{"compound": "TiGeSb", "space_group": "P4/nmm, No. 129", "system": "(001) facet", "method": "RPA, on RPBE's structures", "RPA adsorption energy of CO [eV]": -0.34}
{"compound": "TaRu3", "space_group": "P6_3/mmc, No. 194", "system": "(0001) facet, sites: 2", "method": "RPA, on RPBE's structures", "RPA adsorption energy of CO [eV]": -1.59}
{"compound": "ordered Hf0.25Zr0.75", "space_group": "P6_3/mmc, No. 194", "system": "(10-10) facet", "method": "RPA, on RPBE's structures", "RPA adsorption energy of CO [eV]": -2.94}
{"compound": "Ho4Ni3Zn", "space_group": "Pmm2, No. 25", "system": "(001) facet", "method": "RPA, on RPBE's structures", "RPA adsorption energy of CO [eV]": -1.56}
{"compound": "Nd2ThSi4", "space_group": "Immm, No. 71", "system": "(001) facet", "method": "RPA, on RPBE's structures", "RPA adsorption energy of CO [eV]": -0.51}
{"compound": "SrPdAl", "space_group": "Pbcm, No. 57", "system": "(100) facet", "method": "RPA, on RPBE's structures", "RPA adsorption energy of CO [eV]": -0.84}
{"compound": "Zr6C5", "space_group": "C2/m, No. 12", "system": "(021) facet", "method": "RPA, on RPBE's structures", "RPA adsorption energy of CO [eV]": -1.86}
{"compound": "Y2AgTe", "space_group": "Cmcm, No. 63", "system": "(010) facet", "method": "RPA, on RPBE's structures", "RPA adsorption energy of CO [eV]": -0.44}
{"compound": "B2 ZrRu", "system": "(110) facet", "method": "RPA, on RPBE's structures", "RPA adsorption energy of CO [eV]": -1.92}
{"compound": "ScZr2N2", "space_group": "Immm, No. 71", "system": "(011) facet", "method": "RPA, on RPBE's structures", "RPA adsorption energy of CO [eV]": -2.52}
{"compound": "Li2RhIn", "space_group": "F-43m", "system": "(111) surface", "method": "RPA, on RPBE's structures", "RPA adsorption energy of CO [eV]": -1.38}
{"compound": "alpha-CuGaO2", "system": "(01-12) facet, sites: 1", "method": "the study of adsorption in the RPA (on RPBE's orbitals and r2SCAN's structures)", "RPA adsorption energy of CO [eV]": -0.19}
{"compound": "Ca5Pd6Ge6", "space_group": "Im-3m", "system": "(110) surface", "method": "RPA, on RPBE's structures", "RPA adsorption energy of CO [eV]": -1.52}
{"compound": "Zr6CN2", "space_group": "C2/m, No. 12", "system": "(110) facet, sites: 2", "method": "RPA, on RPBE's structures", "RPA adsorption energy of CO [eV]": -3.09}
{"compound": "Rh2Ge", "space_group": "Fm-3m, No. 225", "system": "(111) facet, sites: 2", "method": "RPA, on RPBE's structures", "RPA adsorption energy of CO [eV]": -1.35}
{"compound": "Ag2NiF4", "space_group": "P2_1/c, No. 14", "system": "(100) facet, sites: 1", "method": "the study of adsorption in the RPA (on RPBE's orbitals and r2SCAN's structures)", "RPA adsorption energy of CO [eV]": -0.17}
{"compound": "Pt4Cu3Si", "space_group": "I4/mmm, No. 139", "system": "(001) facet", "method": "RPA, on RPBE's structures", "RPA adsorption energy of CO [eV]": -0.90}
{"compound": "CsCl-type LiAg", "system": "(100) facet, sites: 2", "method": "RPA, on RPBE's structures", "remark": "relaxed again to a volume 10% larger than its try's", "RPA adsorption energy of CO [eV]": -0.23}
{"compound": "TbNiGe", "space_group": "Pnma", "system": "(010) surface", "method": "RPA, on RPBE's structures", "RPA adsorption energy of CO [eV]": -1.33}
{"compound": "NdGaSb2", "space_group": "I-42d, No. 122", "system": "(001) facet, sites: 1", "method": "RPA, on RPBE's structures", "RPA adsorption energy of CO [eV]": -1.06}
{"compound": "MgTi3N4", "space_group": "Cmmm, No. 65", "system": "(201) facet", "method": "RPA, on RPBE's structures", "RPA adsorption energy of CO [eV]": -0.29}
{"compound": "NiCuSb2", "space_group": "P-3m1, No. 164", "system": "(10-10) facet", "method": "RPA, on RPBE's structures", "RPA adsorption energy of CO [eV]": -0.43}
{"compound": "PrAu2Si2", "space_group": "I4/mmm, No. 139", "system": "(112) facet", "method": "RPA, on RPBE's structures", "RPA adsorption energy of CO [eV]": -0.45}
{"compound": "ZrNiAl", "space_group": "P-62m", "system": "(10-11) surface", "method": "RPA, on RPBE's structures", "RPA adsorption energy of CO [eV]": -2.65}